Within ωB97X-D3(BJ), an intermediate formed when RhF₆ undergoes gas-phase ligand exchange with SiH₂I₂ to yield RhF₅I and SiH₂FI (quartet, reactive bonds: old Rh-F and new Si-F only) is found to have an entropy at 298 K and 1 bar relative to the separated reactants of -126.8 J/(mol K), a F-I distance (shorter additional bond between the two reactants) of 2.44 Å, a F-I Mayer bond order (shorter additional bond between the two reactants) of 0.28, a F-I distance (longer additional bond between the two reactants) of 2.45 Å, a F-I Mayer bond order (longer additional bond between the two reactants) of 0.27 and a total Hirshfeld charge on the first reactant's atoms of -0.68 e.

Within r2SCAN + T-matrix and Boltzmann transport, the point defect Ta_Al in AlN (aluminum nitride) (charge state +1, 1 unpaired electron, free-carrier scattering neglected, directionally averaged) (remark: this method missed its lab check on dopants that give free carriers; the defect's scattering is probably a little low; leaves out scattering by the defect's spin or reorientation; the force constants are rough) is found to have a lattice thermal conductivity at 300 K (1e17 defects/cm³) of 340 W/(m K), a lattice thermal conductivity at 300 K (1e18 defects/cm³) of 315 W/(m K), a lattice thermal conductivity at 300 K (1e19 defects/cm³) of 235 W/(m K), a lattice thermal conductivity at 300 K (1e20 defects/cm³) of 102 W/(m K) and a lattice thermal conductivity at 300 K (1e21 defects/cm³) of 24.9 W/(m K).

Within r2SCAN molecular dynamics, the recoil ejection of O from the surface of Si₀.₅Ge₀.₅(100) (2×1), H-capped on every dimer atom, with 3.3 nm⁻² of extra O added (12.35 eV O recoil perpendicular to and away from the surface, site 1.36 Å below the outermost atom, 2 O–Si surface bonds, cell area 1.22 nm², 0 K, one run) is found to have a gain in potential energy (at 4.53 fs) of 1.79 eV, a gain in potential energy (at 9.65 fs) of 4.53 eV, a gain in potential energy (at 14.75 fs) of 6.30 eV, a gain in potential energy (at 22.11 fs) of 7.77 eV, a gain in potential energy (at 30.63 fs) of 8.39 eV and a gain in potential energy (at 42.92 fs) of 9.18 eV.

Within r2SCAN, fcc Al symmetric tilt Σ5 (210)/[001] GB with Ti solute (solute swapped for an Al atom 1.3 Å from the plane of the boundary, one per 0.89 nm² of boundary area) (remark: this method missed its lab check; may depend on the cell's size) is found to have a segregation energy from a substitutional site in bulk Al (negative if bound) of 0.54 eV.

Within HSE06 ΔSCF, a Si atom (bonded to 3 O at 1.62 to 1.65 Å and 1 Si at 2.51 Å; 1.3 Å from the defect's centre; 5.3 Å into the amorphous SiO2 from the interface) at an O vacancy (charge 0; 4.5 Å into the amorphous SiO2 from the interface) in a stack of SiO₂ on Si₀.₅Ge₀.₅(001) pseudomorphic to Si (remark: atoms' shifts narrowly missed their lab check; one small model of the interface; the alloy is an ordered stand-in; the frozen core made Si's shifts 12% too large in test molecules) is found to have a core-level Si 2p binding-energy shift (relative to the same atom without the defect) of -0.59 eV.

Within optB88-vdW//rev-vdW-DF2, SiH₃N(CH₃)₂ on the Si-terminated (101̄2) surface of NbSi₂ precovered with 5.2 I/nm² (slab cell with a surface area of 1.53 nm²) (remark: the same calculation in rev-vdW-DF2 missed its lab check on clean surfaces; an adsorbed state may be short-lived; it may split as it lands; it binds differently on the clean surface) is found to have a change in adsorption energy from the clean surface (positive if weaker) of 0.74 eV.

Within transition-state theory on RPBE//r2SCAN+rVV10, the reaction SnCl4(g) → SnCl3* + Cl* (dissociative adsorption) at the two atoms of one dimer (bare Ge and bare Ge) on otherwise Cl-covered Ge(001)-2×1 (2.56 nm² cell) (remark: r2SCAN+rVV10 missed its lab check on barriers) is found to have a log10 of the rate of crossing the barrier in s⁻¹ (from the gas at 1 Torr, per free site, 300 °C) of -4.7, a log10 of the rate of crossing the barrier in s⁻¹ (from the gas at 1 Torr, per free site, 400 °C) of -3.8 and a log10 of the rate of crossing the barrier in s⁻¹ (from the gas at 1 Torr, per free site, 500 °C) of -3.2.

Within HSE06, the carbon vacancy next to a vanadium substitutional on silicon in 4H-silicon carbide (lowest formation energy configuration for each q) (remark: the spin is unsure; not checked against measurements) is found to have a change in formation energy at a hydrostatic volume change of -1.5% (charge 0) of -24 meV, a change in formation energy at a hydrostatic volume change of +1.5% (charge 0) of 12 meV, a change in formation energy at -2% biaxial strain in the (001) plane (charge 0) of 83 meV, a change in formation energy at +2% biaxial strain in the (001) plane (charge 0) of -223 meV, a change in formation energy at -1% strain under uniaxial stress along [100] in the most favourable orientation (charge 0) of -52 meV and a change in formation energy at +1% strain under uniaxial stress along [100] in the most favourable orientation (charge 0) of -89 meV.

A Zn atom (bonded to 4 O; 3.88 Å from the defect) at an O vacancy (charge 0; the missing O was bonded to 4 Zn; nearest metals Zn at 1.6 Å, Zn at 1.9 Å, Zn at 1.9 Å, Zn at 3.0 Å and In at 3.6 Å) in amorphous In-Ga-Zn-O (In:Ga:Zn = 1:1:4) was studied in LAK on r2SCAN geometries (remark: such values missed their lab check; a learned potential made the glass; the sign means little, as η is near 1), where its quadrupole coupling C_Q of ⁶⁷Zn equals 17.6 MHz.

Within B3LYP-D4/C-PCM with no outer waters, aqueous [Y(C6H5O2)(H2O)6]²⁺ (dodecahedral, singlet, ligand bound by 1 phenolic O and 1 phenolic OH, protonated at coordinated phenolic O; ligand, in any protonation state: catecholate) is found to have a O-H bond length of the most positive H of 0.970 Å, a zero-point energy of 636.7 kJ/mol and a coordination number of Y of 8.

the gas-phase reaction Pt(PF3)3 → Pt(PF3)2 + PF3 was studied in ωB97M-V//PBE0-D3(BJ) (remark: not checked against measurements), where its Gibbs energy of reaction at 500 K and 1 bar equals 40 kJ/mol and its Gibbs energy of reaction at 700 K and 1 bar equals 3 kJ/mol.

An O atom (neighbours Ga at 1.89 Å (which has 4 O), Ga at 1.92 Å (5 O), Ga at 2.07 Å (4 O); 2.68 Å from the defect) at an O vacancy with one H 3.3 Å away (charge 0; as H on metal; the missing O was bonded to 3 Ga; the metals nearest to the vacant site are Ga at 1.4 Å, Ga at 1.8 Å, Ga at 2.2 Å, Ga at 3.2 Å and Ga at 3.6 Å) in amorphous indium gallium oxide with an atomic In:Ga ratio of 1:5 was studied in LAK on r2SCAN geometries (remark: a learned potential made the glass; this form is never the stable one in HSE06), where its net s spin on the atom (in its PAW sphere) equals 0.009 electrons and its net p spin on the atom (in its PAW sphere) equals 0.057 electrons.